Simulation summary

When LiBaN [P63/mmc] is calculated with r²SCAN, the volume is 17.0 Å³ per atom.